Computed values

formula; system; method; remark; result
β-Si3N4(0001) with 6.0 NH2 and 6.0 NH per nm²; In atom (bonded to 3 Cl, and to N of the surface) of intact adsorbed InCl3, coverage 0.67 per nm²; r²SCAN+rVV10; -; "shortest In–Cl bond 2.35 Å; longest In-Cl bond distance 2.36 Å; length of the In-N bond to the substrate 2.18 Å; height relative to the topmost heavy atom of the surface before adsorption 2.1 Å"
Ru(0001) with a quarter monolayer of atomic oxygen adsorbed at hcp hollows in a (2×2) arrangement; In atom (bonded to 3 Cl, and to 3 Ru of the surface) of intact adsorbed InCl3, coverage 0.99 per nm²; r²SCAN+rVV10; "partly dissociated, with a bond stretched by over 18%; at best metastable, as a reacted form is lower"; "shortest In–Cl bond 2.30 Å; longest In-Cl bond distance 2.80 Å; length of the shortest bond from indium to surface ruthenium 2.69 Å; d_max(In–Ru) to the surface 2.91 Å; height relative to the topmost heavy atom of the surface before adsorption 1.2 Å"